compound, space group, method, result
La6CoIr2Au, R3, DFT (r2SCAN), field gradient Vzz (Au) -9.96 ×10²¹ V/m²; field gradient's asymmetry (Au) 0.00
LaScPt2Si2, P-3m1, DFT (r2SCAN), field gradient Vzz (Pt) 28.4 ×10²¹ V/m²; field gradient's asymmetry (Pt) 0.00